Computed values

crystal & symmetry & functional & static relative permittivity \\
\hline
triclinic Li4P2O7 & P-1 & r2SCAN & 5.2 \\
orthorhombic La2GaSbO7 & Imma & r2SCAN & 19.2 \\
cubic MgHfIrAl & F-43m & r2SCAN & 33.2 \\
Ca4N2S & Cmcm & r2SCAN & 19.5 \\